Calculated properties

Compound; Symmetry; System; Functional; Remark; Result
Zr2TiVC4; R3m, no. 160; -; rev-vdW-DF2; -; electronic density of states near the Fermi level (within about 0.4 eV) 0.291 states/eV per atom
La2CoPtO6; P2_1/c, no. 14; -; optB88-vdW; -; magnetic moment per atom 0.30 μB/atom
SrRh2Sn2; I4/mmm; -; PBEsol; -; cell volume per atom 22.1 A^3/atom
YO2; C2/m, no. 12; -; PBEsol; -; heat of formation -3.06 eV per atom
BaSrPbV2O8; R3m, no. 160; -; WC; doubtful; mh* (harmonic average over directions) 2.529 mₑ
ZrTaC2; P3m1; -; BEEF-vdW; -; electronic density of states near the Fermi level (within about 0.4 eV) 0.270 states/eV per atom
Hf2Se3; P2_1/m, no. 11; (100) slab, 12.7 Å thick; PBEsol; -; calculated bandgap 0.00 eV
Pb3SnSe4; Pmn2_1, no. 31; neutral Sn(Se) (site 2 of 3), cell size N_atoms = 32; HSE06; -; calculated energy gap between occupied and unoccupied states 0.000 eV
ScTi2VO6; R3, no. 146; neutral Ti(i), 40-atom cell, chemical potentials of the pure elements; r2SCAN+rVV10; doubtful: it includes the strain energy of another functional's geometry; defect formation energy 0.67 eV
YZr5N6; C2/m, no. 12; (010) slab, 4.9 Å thick; r2SCAN+SOC; -; WF 2.95 eV
SrTaNO2; I4cm; S substituting for N, 1 in 8; HSE06; -; energy of substitution 0.59 eV
Ca4BiTe2I; I4/mmm, no. 139; Ge(Bi), substitution level 1/4; HSE06; doubtful: it includes the strain energy of another functional's geometry; energy of substitution 1.72 eV
RuIr2NiAl4; P4mm, no. 99; (110) slab, 6.3 Å thick; r2SCAN; -; calculated bandgap 0.00 eV
Mg2AgInSe4; Cm, no. 8; -; HISS; -; calculated min. direct gap 1.540 eV
Na2LiCoH6; Fm-3m; (110) surface, 9.9 Å film; PBEsol; -; CBM depth below vacuum 2.71 eV
magnesium metagermanate; -; (110)-oriented film, around 8 Å in thickness; r2SCAN; -; calculated min. direct gap 2.575 eV